{"formula": "initially bare bixbyite Y2O3(111), after adsorbing 3.1 HBr per nm²", "case": "1.94 nm² cell", "xc": "r²SCAN+rVV10", "remark": "a rebuilt layer, which a real surface needn't reach; from a provisional projection", "mean Br-Y ICOHP for added bromine bonded to 3 Y [eV]": -2.02, "mean Br-Y bond order (ICOBI) for added Br bonded to 3 Y": 0.32}